Calculated properties

AlNiCoNb in P4/nmm, No. 129
functional: r²SCAN
remark: doubtful
magnetic moment: 0.41 μB per atom

FeIr3 in Pm-3m
functional: PBEsol+SOC
magnetic moment: 0.00 μB per atom

InPd₆Gd₂ in P3̄m1, No. 164, -1.5% strain applied along the [0001] axis
functional: r²SCAN
magnetic moment: 1.60 μB per atom

Gd₂CN₂O₂ in P3̄m1, No. 164, -0.8% isotropic strain within the (0001) plane
functional: vdW-DF2
magnetic moment: 2.00 μB per atom